DFT results

InSb, film, in (110) orientation,, around 9 angstroms thick, outermost antimony swapped out for arsenic by PBE → average nearest-neighbor distance 2.739 Å, vertical height h between the lowest and highest atoms 7.119 Å, nearest-neighbor distance between a substituted site and the rest of the film 2.684 Å
(11$\bar{2}$0)-oriented ilmenite-type LiTaO$_3$ surface, 10.5 Å thick by PBE → IP 7.04 eV
Ag$_2$NiSn in P4/nmm, Cd$_\text{Ag}$ (13-fold site), dopant: Cd, 6.25% by r2SCAN → unit cell dimension a 4.259 Å, c-axis lattice parameter 7.377 Å, avg. dopant–NN distance (13 neighbors) 2.929 Å, lattice volume change on a per-atom basis 0.712 %
FePt$_2$Ni in R3m by PBEsol → density of states N(E) averaged over approximately E$_F$ ± 0.4 eV 1.052 states/eV per atom, spin polarization near the Fermi level -37.52 %, largest local magnetic moment (spin contribution) 2.892 μB